Computed values

Measurements on B6Co12Gd (R-3m) find a saturation moment per atom of 0.0884 μB (17 K, at 10 T). Within PBE+U, B₆Co₁₂Gd (R3̄m, no. 166) is found to have a net magnetization of 0.00 μ_B/atom.

CoNiAl (P3m1) (-1.5% biaxial strain in the (10-10) plane) was studied in GGA-PBEsol, where its c equals 5.757 Å, its density equals 7.138 g/cm³, its average nearest-neighbor distance ⟨d_NN⟩ equals 2.428 Å, its minimum first-shell coordination distance d_min of Co equals 2.425 Å, its largest Co–ligand distance in the first coordination shell equals 2.617 Å and its strain along the (101̄0) plane normal equals 1.353 %.